r2SCAN+rVV10 run on MgSc2Te4 (Fd-3m) finished: energy of formation = -1.32 eV per atom
r2SCAN run on Hf5Si3N(0001) (P63/mcm) finished: surface energy = 2.25 J/m²
HSE06 run on CuPtS2 (copper platinum sulfide) (C2/m) finished: calculated least direct gap = 0.66 eV, calculated band gap with spin-orbit coupling = 0.53 eV
r2SCAN+U run on Zn2Mo3O8 (zinc molybdenum oxide) (P63mc), (10-10) surface finished: ionization potential = 4.69 eV [expt.: Zn2Mo3O8 (P63mc): ionisation energy = 6.3 eV (film)]
HSE06, as a correction to r2SCAN+rVV10 run on K2SnTe2 (Cmc21), (010) surface finished: ionisation energy by HSE06 = 4.18 eV, electron affinity by HSE06 at the most stable face = 2.45 eV
RPBE run on Hf-Ni-Rh compound Hf4NiRh (F-43m), compare: elements finished: volume in RPBE = 19.34 Å³ per atom, formation energy in RPBE = -0.461 eV per atom
r2SCAN run on PdGe64 (palladium germanide) (R-3m), N at an interstitial site (N_i) finished: binding energy of one added N atom = -1.72 eV, volume that one added N atom takes up = 15.6 Å³, change of the cell's net moment with one N atom added = 0.00 μB
r2SCAN run on Ir3Ge2 (Cmcm) finished: density = 16.09 g/cm³, energy above competing phases = 82 meV/atom, cohesive energy = 6.01 eV/atom, states at Fermi level = 0.30 per eV per atom